Computed values

At the PET-OMat-S (machine-learned potential) level, the silver cadmium gallium telluride AgCdGaTe3 [Cc] shows a volume of 33.3 Å³ per atom.

At the DFT (PBEsol) level, the (100) surface of potassium silver selenide KAgSe [P4/nmm] (slab thickness = 4.4 Å) shows an ionization potential of 2.49 eV.

At the hybrid DFT (HSE06) level, the (110) surface of post-perovskite MgGeO3 [Cmcm] (5.4 Å film) shows a surface energy of 1.18 J/m².

At the DFT (r2SCAN) level, W substituting for V (site 2 of 4) in V3S5 [P-1] (1 in 12) (remark: doubtful) shows a density of states within about 0.4 eV of the Fermi level of 0.376 states/eV per atom, a spin polarisation near the Fermi level of 32.43 %, a net spin moment of the cell of 9.581 μB and a largest spin moment on one atom of 1.740 μB.

At the r2SCAN+rVV10 level, the Hf(In) defect (site 1 of 5) in In5AlAs2Sb4 [Pm] (sublattice concentration 1/10) (remark: doubtful: the moment doesn't fit the electron count, so bands are partly filled on this k-mesh) shows a net spin moment of the cell of 0.770 μB and a largest spin moment on one atom of 0.287 μB.

At the DFT (r2SCAN) level, Rh substituting for Pt in L12 PtNi3 [Pm-3m] (1 in 8) (remark: doubtful) shows a net spin moment of the cell of 22.87 μB.

According to DFT (r2SCAN), the Pd-Ni-Sn compound PdNiSn4 [P21/c] has a lattice constant a of 7.017 Å, a lattice constant b of 7.033 Å, a lattice constant c of 5.144 Å, a density of 8.373 g/cm³, a mean distance to the nearest neighbour of 2.627 Å and a β of the conventional cell of 90.65 °.

At the rMS-RPBEl level, the Hg3S2Se(010) surface [Cc] (slab thickness = 12.7 Å) (remark: doubtful: it includes the strain energy of another functional's geometry) shows a surface energy of 0.03 J/m².

At the r2SCAN+D4 level, ordered Sr0.5Ca0.5Mg2Ag4 [P4/mmm] (remark: doubtful: it includes the strain energy of another functional's geometry) shows a formation energy of -0.21 eV per atom.

At the hybrid DFT (HSE06) level, the nickel cobalt oxide NiCo2O4 [I41/amd] shows a largest spin moment on one atom of 1.716 μB.

According to DFT (PBEsol), the (001) surface of Pt-Ni compound Pt2Ni [I4/mmm] (slab thickness = 11.0 Å) has a surface energy of 2.05 J/m².

According to HSEsol, the (100) surface of CrRu2 [C2/m] (13.9 Å film) has a density of states within about 0.2 eV of the Fermi level of 0.739 states/eV per atom.

According to DD-r2SCANH, the Si(Sn) defect in strontium tin oxide SrSnO3 [Cmcm] (sublattice concentration 1/6) has a theoretical widest gap near the Fermi level of 5.065 eV and a theoretical gap between filled and empty levels of 5.065 eV. As measured, undoped SrSnO3 (Pnma) has a band gap of 4.0 eV (approximate value).

According to r2SCAN+D3(BJ), a neutral H vacancy (site 1 of 2) in RbH4VO2F4 [C2/c] (24-atom cell, from the pure elements) has a formation energy of 1.11 eV.

At the DFT (PBEsol) level, the indium aluminum nitride InAl2N3 [Imm2] shows a formation energy of -0.94 eV per atom.

At the hybrid DFT (HSE06) level, the F(Cl) defect in a sheet of ZrSe2Cl2 (x_F = 25%) (remark: doubtful) shows an ionization potential of 6.37 eV.

According to DFT (PBEsol), the La3NTeSe(110) surface [P21/m] (slab thickness = 11.4 Å) has a work function of 2.74 eV.

According to DFT (PBEsol), AgMnTiS4 [Imma] has a density of states within about 0.4 eV of the Fermi level of 0.498 states/eV per atom and a largest spin moment on one atom of 3.010 μB.

At the DFT (r2SCAN) level, the (100) surface of Zr-Ni-Au compound Zr2Ni2Au [P4/mbm] (slab thickness = 10.4 Å) shows a mean distance to the nearest neighbour of 2.558 Å, a distance between the film's outermost nuclei of 8.983 Å and a shortest distance between two atoms of 2.445 Å.

At the DFT-LDA level, Si substituting for Ge in Cu2CdGeSe2Te2 [C2] (1 in 4) (remark: doubtful: it includes the strain energy of another functional's geometry) shows a substitution energy of -0.18 eV.

At the DFT (PBEsol) level, a neutral As vacancy in Nb5B2As [Fmmm] (32-atom cell) shows a density of states within about 0.4 eV of the Fermi level of 0.492 states/eV per atom.

At the PET-MAD-S 1.6 (machine-learned potential) level, the ordered AgCl0.5Br0.5(010) surface [Fmm2] (slab thickness = 17.7 Å) shows a surface energy of 0.08 J/m².

According to DFT (r2SCAN), the Li2TlAsS4(100) surface [I-42m] (slab thickness = 13.2 Å) has a theoretical band gap of 1.88 eV.

According to WC, the Au-Ag-Ga compound Au3Ag3Ga [P63/m] has a density of states within about 0.4 eV of the Fermi level of 0.287 states/eV per atom.

At the DFT (r2SCAN) level, the Ta(Ti)^{×} defect in tantalum titanium carbide Ta2TiC3 [Pmmm] (48-atom supercell) shows a mean outward shift of the defect site's first shell of neighbours of 0.013 Å and a largest shift of a host atom of 0.021 Å.

At the Stillinger-Weber (force field) level, ordered Cd0.6Zn0.4S0.6Se0.4 [Imm2] shows a volume of 23.8 Å³ per atom.

According to hybrid DFT (HSE06), ZnAlGaSe4 [Imma] has a theoretical band gap of 1.51 eV.

At the MACE-MPA-0 (machine-learned potential) level, Pb substituting for Sn in La9AlSn2 [P4/mmm] (1 in 4) shows a substitution energy of 0.41 eV.

At the hybrid DFT (HSE06) level, a neutral Cu vacancy in Ba3CuIn [C2/m] (30-atom cell, from the pure elements) (remark: doubtful: it includes the strain energy of another functional's geometry) shows a formation energy of 0.22 eV.

At the hybrid DFT (HSE06) level, CdZn2S2Se [P63mc] shows a theoretical band gap of 2.41 eV.

According to SOGGA, Ti substituting for Sc (12-fold site) in Sc3Rh [Pnma] (1 in 24) has a density of states within about 0.4 eV of the Fermi level of 1.036 states/eV per atom.

According to DFT (r2SCAN), the Ga(Al) defect (next to 11 Mo and 1 Nb) in Nb-Mo-Al compound NbMo11Al4 [Amm2] (sublattice concentration 1/8) has a density of states within about 0.4 eV of the Fermi level of 0.397 states/eV per atom.